Simulation summary

HSE06+SOC predicts that conduction-band electrons in cubic AlGa₃Sb₄ (No. 215) has a thermopower at 300 K for a doping level of 1e+18 cm⁻³ of -376 μV K⁻¹, a thermopower at 300 K for a doping level of 1e+19 cm⁻³ of -190 μV K⁻¹, a thermopower at 300 K for a doping level of 1e+20 cm⁻³ of -63 μV K⁻¹ and a thermopower at 300 K for a doping level of 1e+21 cm⁻³ of -33 μV K⁻¹.